First-principles data

We ran r2SCAN with semicore states on a Zn atom (bonded to 4 O at 1.94 to 1.99 Å) in a-InGaZnO4 model prepared by cooling at 3 K/ps (pristine, quenched model 1) (remark: such values missed their lab check; a learned potential made the glass) and found that its zinc-67 quadrupolar coupling C_Q is -21.3 MHz.